Computed values

When Cu2In4Sr3 (C2/m) is calculated with r²SCAN, the mean density of states in a window of roughly ±0.2 eV centred on EF is 0.472 states/eV per atom.
When Al3GaSb4 (Pm) is calculated with r²SCAN, the a-axis lattice constant is 7.168 angstrom, the cell length b is 4.346 angstrom and the c is 7.528 angstrom.
We ran r²SCAN on a (110)-oriented surface of Al5Co4Rh (P4/mmm) (8.1 Å thick layer) and found that its work function is 4.93 eV.
We ran HSE06 on the (001) surface of CaPd4Ge2 (P42/mnm) (9.6 Å film) and found that its mean density of states in a window of roughly ±0.2 eV centred on EF is 0.511 states/eV per atom.
We ran r2SCAN+rVV10 on the (001) surface of Nb2CoSi2 (C2/m) (15.9 Å film) and found that its work function is 3.95 eV.
We ran BEEF-vdW on a neutral Al antisite on the Ni site (site 2 of 3) in Al6Co2Ni3Rh (Amm2) (24-site supercell) and found that its mean density of states in a window of roughly ±0.4 eV centred on EF is 0.431 states/eV per atom, its spin polarisation of the electronic states near the Fermi level is 4.64 %, its net magnetic moment of the simulation cell (spin only) is 1.213 μB and its highest spin magnetic moment among all atomic sites is 0.415 μB.
When Hf4Se5S3 (Pm) is calculated with rVV10, the effective mass of electrons is 0.42 m_0.
When a (0001)-oriented surface of InSn3 (P6_3/mmc) (10.9 Å thick layer) is calculated with WC, the surface formation energy is 0.46 J m⁻².